Simulation summary

Formula & Symmetry & Case & Functional & Remark & Result \\
\hline
MgCd2Se2Te & P3m1, trigonal & - & PBE+D3 & - & electron effective mass m* 0.09 m_e \\
Mg2CdZnSe4 & Pm, monoclinic & under uniaxial strain of -2% in the [100] direction & PET-MAD-S 1.6 (machine-learned potential) & without LO-TO splitting & highest-frequency Γ mode without LO–TO splitting 297 cm-1 \\
Ti2IrPtSi4 & Pm, monoclinic & under uniaxial strain of +0.5% in the [010] direction & DFT-PBE & - & maximum distance from Ti to its first-shell neighbors 2.797 Å; average transverse strain -0.169 % \\
L12 Ni3Ge & - & pressure: 2 GPa & AM05 & without LO-TO splitting & highest-frequency Γ mode without LO–TO splitting 328 cm-1 \\
In6GaTe6Se & R3m, rhombohedral & - & PET-MAD-S 1.6 (machine-learned potential) & - & min. optical phonon freq. at Γ (imag. as negative) 22.51 cm-1 \\
ordered Ge0.5Si2.5N4 & R-3m, rhombohedral & - & HSE06@PBE & - & calculated minimum vertical band gap 3.753 eV \\
ordered Sn0.6Ge0.1Si0.3 & Cm, monoclinic & - & SevenNet-0 (machine-learned potential) & - & formation energy from the elements 0.11 eV/atom \\
WTiO4 & Cmmm, orthorhombic & (001) biaxial strain, ε = +0.75% & DFT-PBEsol & - & near-Fermi-level density of states (DOS, window half-width ≈ 0.2 eV) 0.585 states/eV per atom; strain energy per atom 1.440 meV atom⁻¹; average of the two in-plane principal stresses (tension taken as positive) 3.220 GPa \\